First-principles data

Crystal & System & Functional & Remark & Binding energy E$_b$ of the hafnium 4f7/2 level with respect to the vacuum level of the surface without adsorbates (calibrated to one measured line) [eV] \\
\hline
monoclinic HfO$_2$(001) hydroxylated to 7.6 bridged OH groups/nm² & surface Hf atom (bonded to 6 O, and to O of the adsorbate; 1.0 Å below the adsorbate-free surface's top heavy atom) beside the adsorbed product of the step O-Hf(C5H5)(NMe2)2* + H2O → O-Hf(C5H5)(NMe2)(OH)* + HNMe2 (earlier: HfCp(NMe2)3 binds at O-H and loses NMe2 as HNMe2), coverage 0.95 per nm² & r2SCAN ΔSCF on r2SCAN+rVV10 geometries & its lab check passed, but had no case like this; its calibration, in a metal, may not carry over; the product may have lower forms; less sure for a transition metal in a compound & 21.44 \\